Simulation summary

r²SCAN run on MgFe2Ge2 in I4/mmm, tetragonal finished: G-modulus = 32 GPa, E-modulus = 86.4 GPa
GGA-PBE run on HfRh3 in Pm-3m finished: G-modulus = 115.1 GPa, E-modulus = 294 GPa
r²SCAN run on ScRu2Cu3Zn4 in P4/mmm, tetragonal finished: G-modulus = 49 GPa, E-modulus = 131 GPa
r²SCAN run on Rh4PbBiSb2 in Pm, no spin finished: G-modulus = 47 GPa, E-modulus = 124 GPa
r²SCAN+U run on FeAs2O6 in P-31m, trigonal finished: G-modulus = 75 GPa, E-modulus = 196 GPa
r²SCAN run on V2BeP in Pmn21, orthorhombic finished: G-modulus = 142 GPa, E-modulus = 346 GPa
r²SCAN run on YbBeSi in P63/mmc, hexagonal finished: G-modulus = 71 GPa, E-modulus = 162 GPa
r²SCAN run on Ti3MoAl2 in I4/mmm, tetragonal finished: G-modulus = 66 GPa, E-modulus = 172 GPa
r²SCAN run on Y3Au7In2 in Immm, orthorhombic finished: G-modulus = 15 GPa, E-modulus = 43 GPa
r²SCAN run on Be3SiB2 in Pn-3m, cubic, no spin finished: G-modulus = 189 GPa, E-modulus = 411 GPa
r²SCAN run on Os2HfIn in Fm-3m, cubic finished: G-modulus = 98.8 GPa, E-modulus = 259 GPa
r²SCAN run on VWRe2B4 in Pmm2, orthorhombic finished: G-modulus = 178.1 GPa, E-modulus = 457 GPa
GGA-PBE run on Pr2Co9B6 in R-3m, rhombohedral finished: G-modulus = 98 GPa, E-modulus = 251 GPa
r²SCAN run on Ti2Mo2N3 in R-3m, rhombohedral finished: G-modulus = 155.3 GPa, E-modulus = 399 GPa
GGA-PBE run on ScTiAl4Si2 in P-4m2, tetragonal, no spin finished: G-modulus = 87 GPa, E-modulus = 204 GPa
r²SCAN run on NaIr2Si2 in I4/mmm, tetragonal, no spin finished: G-modulus = 65 GPa, E-modulus = 169 GPa
GGA-PBE run on Ru2B in Pnnm, orthorhombic finished: G-modulus = 79 GPa, E-modulus = 214 GPa
r²SCAN run on AlSbF6 in R-3, rhombohedral finished: G-modulus = 24 GPa, E-modulus = 53 GPa
r²SCAN+rVV10 run on Tl2HgTe2 in P21/c, monoclinic finished: G-modulus = 5 GPa, E-modulus = 15 GPa
r²SCAN run on RhNb3S6 in P6322, hexagonal finished: G-modulus = 74 GPa, E-modulus = 179 GPa
r²SCAN run on Li3Ta2S4Cl in R-3m, rhombohedral finished: G-modulus = 56.9 GPa, E-modulus = 138 GPa
r²SCAN+U run on LiNiO2 in C2/m, monoclinic finished: G-modulus = 83 GPa, E-modulus = 207 GPa
r²SCAN run on LaLuF6 in Pmn21, orthorhombic finished: G-modulus = 44 GPa, E-modulus = 115 GPa
GGA-PBE run on A15 Ti3Ir finished: G-modulus = 8 GPa, E-modulus = 25 GPa